First-principles data

DFT-HSE06 gives the (11-20) surface of MgCdSTe (space group R3m) (6.5 Å film) a calculated minimum direct energy gap of 2.851 eV.